DFT results

## 2-MnP4 [P-1]
r²SCAN results
hydrostatic pressure coefficient of the energy gap: 10.3 meV/GPa
calculated dE_g/d ln V: -1.49 eV
calculated direct-gap volume deformation potential aV: -1.95 eV
bulk modulus B: 144 GPa